compound	symmetry	method	computed band-gap energy [eV]
Mg3Ga	No. 221	optB88-vdW	0.00
Ti2N	No. 164	HSE	0.00